Crystal & Theory & Remark & Result \\
\hline
1L-MoSSe (Se side down)/copper(110) & r2SCAN+rVV10 with HSE06 band edges & this method failed a lab check: a barrier's change between two contacts, against spectra & barrier height Φ$_{Bn}$ 0.701 eV; barrier height Φ$_{Bp}$ 1.246 eV \\
titanium disilicide/silicon(111) interface, with Zn segregated at the interface & r2SCAN with HSE06 band edges & this method failed its lab check & barrier height Φ$_{Bn}$ 0.63 eV; barrier height Φ$_{Bp}$ 0.49 eV \\
tungsten monoboride/Ga$_2$AsP(001) interface & r2SCAN with HSE06 band edges & this method failed its lab check & barrier height Φ$_{Bn}$ 1.15 eV; barrier height Φ$_{Bp}$ 0.66 eV \\
hexagonal titanium diboride (0001) contact on orthorhombic yttrium orthoferrite (110) & r2SCAN+rVV10 with HSE06 band edges & this method failed a lab check: a barrier's change between two metals on one substrate & barrier height Φ$_{Bn}$ 0.97 eV; barrier height Φ$_{Bp}$ 2.66 eV \\
Pd$_5$In$_3$/indium phosphide (100) interface & r2SCAN with HSE06 band edges & this method failed its lab check & barrier height Φ$_{Bn}$ 0.40 eV; barrier height Φ$_{Bp}$ 0.93 eV \\
ScSn2 on BP(001) & r2SCAN with HSE06 band edges & this method failed its lab check & barrier height Φ$_{Bn}$ 1.03 eV; barrier height Φ$_{Bp}$ 0.92 eV \\
I41md NbAs(001) on F-43m GaN(110) & r2SCAN+rVV10 with HSE06 band edges & this method failed a lab check: a barrier's change between two metals on one substrate & barrier height Φ$_{Bn}$ 0.93 eV; barrier height Φ$_{Bp}$ 2.07 eV \\
MoRh3 on AlAs(001) & r2SCAN with HSE06 band edges & this method failed its lab check & barrier height Φ$_{Bn}$ 0.97 eV; barrier height Φ$_{Bp}$ 1.02 eV \\
La$_3$In/3C-SiC(110) interface & r2SCAN with HSE06 band edges & this method failed its lab check & barrier height Φ$_{Bn}$ 0.46 eV; barrier height Φ$_{Bp}$ 1.76 eV \\
amorphous Dy$_{0.7}$Ge$_{0.3}$O$_{1.65}$/4H-SiC insulator-semiconductor interface & r2SCAN with hybrid band edges & a learned potential made the glass; this method failed a lab check: barrier for electrons; 4f levels left out & barrier height for electrons going from 4H-SiC to Dy$_{0.7}$Ge$_{0.3}$O$_{1.65}$ 0.245 eV \\
bismuth oxide ($\bar{1}$01)–iridium(111) interface & r2SCAN+rVV10 with HSE06 band edges & - & barrier height Φ$_{Bn}$ 1.93 eV \\
1L-WSi$_2$N$_4$/copper(100) & r2SCAN+rVV10 with HSE06 band edges & this method failed a lab check: a barrier's change between two contacts, against spectra & barrier height Φ$_{Bn}$ 0.691 eV; barrier height Φ$_{Bp}$ 2.003 eV \\
iron/zinc oxide (10$\bar{1}$0) interface & r2SCAN with HSE06 band edges & this method failed its lab check & barrier height Φ$_{Bn}$ -0.14 eV; barrier height Φ$_{Bp}$ 2.64 eV \\
calcium monosilicide/silicon(100) interface, with Ge segregated at the interface & r2SCAN with HSE06 band edges & this method failed its lab check & barrier height Φ$_{Bn}$ 0.54 eV; barrier height Φ$_{Bp}$ 0.58 eV \\
δ-Ni$_2$Si(001) contact on Ruddlesden-Popper Ba$_2$ZrS$_4$(001) & r2SCAN+rVV10 with HSE06 band edges & this method failed a lab check: a barrier's change between two metals on one substrate & barrier height Φ$_{Bn}$ -0.54 eV; barrier height Φ$_{Bp}$ 1.90 eV \\
Pm-3m Ti3AlN(100) on P4/n SrBr2(001) & r2SCAN+rVV10 with HSE06 band edges & this method failed a lab check: a barrier's change between two metals on one substrate & barrier height Φ$_{Bn}$ 1.72 eV; barrier height Φ$_{Bp}$ 3.79 eV \\
monolayer SnS2 on Mo(111) & r2SCAN+rVV10 with HSE06 band edges & the sheet didn't stay whole; this method failed a lab check: a barrier's change between two contacts, against spectra & barrier height Φ$_{Bn}$ 0.922 eV; barrier height Φ$_{Bp}$ 1.542 eV \\
R-3m PtCoO2(0001) on P-4m2 InGaSb2(100) [zincblende (110)] & r2SCAN+rVV10 with HSE06 band edges & this method failed a lab check: a barrier's change between two metals on one substrate & barrier height Φ$_{Bn}$ -0.17 eV; barrier height Φ$_{Bp}$ 0.28 eV \\
hexagonal hafnium(0001) contact on 1:2 ordered perovskite barium magnesium niobate (0001) & r2SCAN+rVV10 with HSE06 band edges & this method failed a lab check: a barrier's change between two metals on one substrate & barrier height Φ$_{Bn}$ 0.20 eV; barrier height Φ$_{Bp}$ 4.06 eV \\
niobium disilicide/AlGaN$_2$(000$\bar{1}$) interface & r2SCAN with HSE06 band edges & this method failed its lab check & barrier height Φ$_{Bn}$ 0.99 eV; barrier height Φ$_{Bp}$ 3.20 eV \\
1L-SnSe$_2$/magnesium(10$\bar{1}$0) & r2SCAN+rVV10 with HSE06 band edges & the sheet didn't stay whole; this method failed a lab check: a barrier's change between two contacts, against spectra & barrier height Φ$_{Bn}$ -0.293 eV; barrier height Φ$_{Bp}$ 1.728 eV \\
calcium monosilicide/InAlP$_2$(001) interface & r2SCAN with HSE06 band edges & this method failed a lab check: a barrier's change between two contacts on one III–V crystal; this method failed a lab check: a barrier's change between two nitrides or other such compounds on Si or Ge & barrier height Φ$_{Bn}$ 0.80 eV; barrier height Φ$_{Bp}$ 1.43 eV \\
δ-Ni$_2$Si(001) contact on chalcopyrite-type CuPN$_2$(110) & r2SCAN+rVV10 with HSE06 band edges & this method failed a lab check: a barrier's change between two metals on one substrate & barrier height Φ$_{Bn}$ 2.07 eV; barrier height Φ$_{Bp}$ 1.22 eV \\
IrGa/diamond(110) interface & r2SCAN with HSE06 band edges & this method failed its lab check & barrier height Φ$_{Bn}$ 4.32 eV; barrier height Φ$_{Bp}$ 0.98 eV \\